DFT results

Compound & Case & Functional & Mean nearest-neighbor separation [Å] & Slab thickness between the outermost nuclei [Å] & Separation of the closest pair of atoms [Å] \\
\hline
CsNiCl3-type cesium cadmium bromide & (10-10) surface, 19.8 Å film & r²SCAN & 2.988 & 17.93 & 2.763 \\